Within HSE06, a near-interface N_Si at a Si dangling-bond site (C_3 back-bonds) in the SiO2 on 4H-SiC(11-20) system (0.8 Å from interface 2, 4H-SiC side) (remark: one site in one model; this method missed its lab check) is found to have an A_iso(14N) of the atom with the highest spin population, q = -1 of 57.3 MHz. the N_O substitutional defect near the Al2O3/GaN(0001) interface (1.8 Å deep in a-Al2O3 on N-face GaN (000-1), interface 2, 3 Al neighbours) was studied in HSE06 (remark: one site in one model; this method missed its lab check), where its A_iso(14N) of the atom with the highest spin population, q = +2 equals 36.5 MHz.